formula & space group & system & functional & remark & result \\
\hline
AbA CaC AbA BcB AbA BcB-stacked 6-layer WS2 & - & stacking written from the bottom layer up, anion sites capitalized & r²SCAN+rVV10 & not checked against measurements & calculated band gap 1.22 eV \\
cubic InP (indium monophosphide) & F-43m, #216 & As on In's site at the In core of the 90° Shockley partial, Burgers vector 1/6⟨112⟩, line along ⟨110⟩, glide plane (111), core structure: glide set, with the double-period reconstruction, one defect per 16.7 Å of line & r2SCAN & this method missed its lab check in Si; includes the potential of a charged line, which depends on the cell & defect–dislocation binding energy at EF = EV + 0.54 eV, positive for attraction 1.92 eV; defect–dislocation binding energy at EF = EV + 1.03 eV, positive for attraction 1.22 eV \\
beta-gallium sesquioxide & - & vacancy-assisted diffusion of substitutional S on O sites, path: the lowest for long-range travel along one line, charge 0 & HSE06 & a rival form or path lies close; not checked against measurements & minimum eigenvalue of ΔPij = Pij(saddle) − ⟨Pij(ground state)⟩, averaged over orientations, P being the elastic dipole tensor (positive for expansion) 0.5 eV; intermediate principal component of the activation elastic dipole, saddle point minus orientation-averaged ground state (positive if it expands the crystal) 5.4 eV; maximum eigenvalue of the elastic dipole difference P_saddle − ⟨Pgs⟩, with ⟨ ⟩ the average over orientations (positive = expansive) 15.0 eV \\
dicobalt hexacarbonyl tert-butylacetylene adsorbed on amorphous Al2O3 with 7.2 F per nm² & - & coverage 0.45 × 10¹⁴ cm⁻², molecular state & rev-vdW-DF2//r²SCAN+rVV10 & not checked against measurements; one small patch, and a learned potential made the glass; the surface is metastable, as it has a lower form & E_ads (negative for stable adsorption) -1.09 eV \\
Al3Sc (L12, Cu3Au structure type), Σ5 (310)[001] symmetric tilt GB, Mo on Al site & - & areal solute density 1/1.06 nm⁻² & r2SCAN & not checked against measurements & minimum segregation energy over all sites, relative to a substitutional site in bulk Al3Sc (negative if bound) -1.57 eV \\
unpassivated Si(111)-2×2 surface with silicon adatoms & - & reaction SiH2Br2(g) → SiH2Br* + Br* (dissociative adsorption; SiH2Br goes to the Si rest atom and Br to the Si adatom) at an adatom and the nearest rest atom (bare Si and bare Si), surface cell area 1.54 nm² & RPBE//r²SCAN+rVV10 & not checked against measurements & reactant adsorption energy (negative if bound) 0.24 eV; energy of reaction, from isolated reactants to product -1.45 eV \\
amorphous In-Ga-Zn oxide (In:Ga:Zn = 5:1:6) & - & O atom (bonded to 2 In and 1 Ga; 2.84 Å from the defect) at an O vacancy holding one H (charge +1; as H on metal; the missing O was bonded to 2 In and 2 Zn; nearest metals Zn at 2.0 Å, In at 2.1 Å, In at 2.1 Å, Ga at 3.7 Å and Ga at 3.7 Å) & LAK on r²SCAN geometries & such values missed their lab check; a learned potential made the glass; includes a lasting rearrangement of the glass & ¹⁷O C_Q 4.20 MHz \\
HfZrO4 (hafnium zirconate) & Pc, #7 & Y-Ta pair (Y(Zr)–Ta(Hf)), polar orthorhombic phase, Hf and Zr in alternate (001) planes, charge +1, spin 1/2, about C1 symmetry, nucleus: Ta with 7 O at 1.92 to 2.26 Å, part of the defect, 4.84 Å from the atom with the most spin & HSE06 & transition-metal guests' couplings missed their lab check; a lower, rearranged state exists; the PAW potential made test molecules' isotropic parts too large; the isotropic part lacks core polarization; in a test radical the isotropic part was over 25% off the all-electron value & smallest-magnitude principal value of the ¹⁸¹Ta hyperfine coupling tensor 0.06 MHz; intermediate-magnitude principal value of the ¹⁸¹Ta hyperfine coupling tensor 0.17 MHz; principal ¹⁸¹Ta hyperfine coupling constant (largest in magnitude) 0.57 MHz \\
cubic Ni3Al (trinickel aluminide) & Pm-3m, #221 & randomly placed Ni vacancies, 2.9 per 100 lattice sites, i.e. 4% of the Ni sublattice, ferromagnetic initialization, static lattice, directionally averaged, two-current model & LDA + Kubo-Greenwood on PBEsol geometries & the extrapolation to zero broadening is over 20% unsure; may be somewhat high, as the method gives the perfect crystal a resistivity too; spin mixing could raise it; spin-orbit coupling, which is left out, would probably raise it; any ferromagnetism of this host is weak, and may not be real & residual (zero-temperature) resistivity 23.7 μΩ cm; ρ_res/c (c = defect concentration) 8.2 μΩ cm per % of sites \\
non-crystalline In2O3 & - & O atom (bonded to 3 In; 2.98 Å from the defect) at an O vacancy with one H 3.8 Å away (charge -1; as H on metal; the missing O was bonded to 3 In; the metals nearest to the vacant site are In at 1.8 Å, In at 1.9 Å, In at 2.2 Å, In at 3.5 Å and In at 3.5 Å) & LAK on r²SCAN geometries & such values missed their lab check; a learned potential made the glass; it may ionize in a larger cell; metals trap two of the electrons, and in HSE06 such forms are almost never as stable as charge +1 & ¹⁷O C_Q 5.00 MHz \\
the reaction NiCl* → Ni* + Cl* on Si-terminated NiSi2(111) precovered with 15.6 Ni per nm² & - & 1.15 nm² cell & harmonic transition-state theory on optB88-vdW//rev-vdW-DF2 & the same calculation in rev-vdW-DF2 missed its lab check on clean surfaces' barriers; the saddle has no imaginary mode on a rigid slab & log10(k1/s⁻¹), forward step, T = 200 °C 5.0; log10(k1/s⁻¹), forward step, T = 300 °C 6.3; log10(k1/s⁻¹), forward step, T = 400 °C 7.3; base-10 logarithm of the per-site reverse rate constant in s⁻¹ at 300 °C and unit coverages 11.9 \\
LiF(100) & - & ligand transfer F* + In(CH3)3 → CH3* + InF(CH3)2, which hands CH3 to a top Li atom (originally bonded to 5 F), 1.18 nm² cell & r²SCAN+rVV10 & this method missed its lab check on barriers; no saddle was found; the ligand ends on another atom & ΔE‡ relative to the adsorbed state 3.06 eV \\